DFT results

SiO<sub>2</sub>/4H-SiC structure (polar faces) after nitridation, Si atom (bonded to 2 O at 1.64 Å, 1 C at 1.86 Å and 1 Si at 2.53 Å; 1.5 Å from the defect's centre; 1.0 Å into the amorphous SiO2 from the interface at the C face (000-1) of 4H-SiC) at an O vacancy (charge 0; 1.5 Å into the amorphous SiO2 from the interface at the C face (000-1) of 4H-SiC) in a stack; r2SCAN ΔSCF on HSE06 geometries (remark: atoms' shifts narrowly missed their lab check; one small model of the interface; the frozen core made Si's shifts 12% too large in test molecules); XPS binding-energy shift of Si 2p from the same atom's defect-free value: -0.79 eV
SiO<sub>2</sub>/Si(001) stack, Si atom (bonded to 1 F at 1.58 Å and 3 O at 1.60 to 1.63 Å; bonded to the added F; 1.9 Å into the amorphous SiO2 from the interface) at a regular Si-Si bond with added 2 F (charge 0; 1.1 Å into the amorphous SiO2 from the interface) in a stack; r2SCAN ΔSCF on HSE06 geometries (remark: atoms' shifts narrowly missed their lab check; one small model of the interface; atoms move off their sites; the frozen core made Si's shifts 12% too large in test molecules; includes this model's interface dipole); Si 2p BE shift (zero at the mean line inside defect-free Si): 4.28 eV
Si<sub>4</sub>O<sub>5</sub>N<sub>2</sub>/Si(001) stack, Si atom (bonded to 1 N at 1.80 Å and 3 Si at 2.29 to 2.45 Å; 1.0 Å from the defect's centre; 1.3 Å into the amorphous Si4O5N2 from the interface) at an N vacancy (charge -1; 1.6 Å into the amorphous Si4O5N2 from the interface) in a stack; PBEsol ΔSCF on HSE06 geometries (remark: atoms' shifts narrowly missed their lab check; one small model of the interface; the frozen core made Si's shifts 12% too large in test molecules; includes this model's interface dipole; not converged with the cell's size); Si 2p BE shift (zero at the mean line inside defect-free Si): 0.35 eV; initial-state (IS) core-level shift ΔE<sub>IS</sub> of Si 2p, with the mean binding energy inside the defect-free silicon taken as zero: -0.11 eV